First-principles data

When ReTe₂ (Pa3̄) is calculated with LDA, the net spin moment is 0.00 Bohr magnetons per atom.
We ran r²SCAN on NbWV2O8 (Imm2) and found that its net spin moment is 0.42 Bohr magnetons per atom.
We ran PBEsol on tetragonal rutile VO₂ and found that its net spin moment is 0.33 Bohr magnetons per atom.
When RuTiSr₂O₆ (P4/mmm) (-1.5% isotropic strain within the (001) plane) is calculated with PBEsol (remark: doubtful), the net spin moment is 0.06 Bohr magnetons per atom.
When RbCr2O6 (Fd-3m) is calculated with PBE, the net spin moment is 0.11 Bohr magnetons per atom.
When MnCo (R3̄m) (under +3.6% shear between [112̄0] and [0001]) is calculated with revPBE, the net spin moment is 0.47 Bohr magnetons per atom.
We ran r²SCAN on Ba3Sr2Cr5O15 (Cmmm) and found that its net spin moment is 0.40 Bohr magnetons per atom.
We ran PBEsol on spinel Co₃O₄ (under 1.5 GPa) and found that its net spin moment is 0.00 Bohr magnetons per atom.